We ran HSE06 on a defect pair of an Al vacancy and Si at the Al position (VAl–SiAl) in α-Al2O3 (charge +1, spin 3/2, about C3 symmetry, nucleus: Al with 6 O at 1.84 to 1.99 Å, 1.87 Å from the atom with the most spin, mean of 3 alike) (remark: the ground state is unsure) and found that its quadrupole coupling eQVzz/h of ²⁷Al is -1.92 MHz, its field-gradient asymmetry η is 0.38, its net spin on the atom (in its Voronoi cell) is -0.005 electrons, its net s spin on the atom (in its PAW sphere) is -0.002 electrons and its net p spin on the atom (in its PAW sphere) is -0.004 electrons.